HgGa2S3Br2 [Amm2]
functional: r²SCAN+rVV10
D_calc: 4.95 g cm⁻³
energy relative to competing phases: 21 meV/atom
atomisation energy per atom: 3.07 eV per atom

HoZnPO [R-3m]
functional: r2SCAN
compression modulus: 112 GPa

Bi(OH)2F [Pmmn], scheme: MBD-FI, parts: layers
functional: HSE06+TS (on r²SCAN+D4's structures)
E_exf (HSE06+TS): 37.9 meV/Å^2

Cu7MgMo3O16(SO4) [Pm]
functional: HSE06
D_calc: 4.31 g cm⁻³
energy relative to competing phases: 42 meV/atom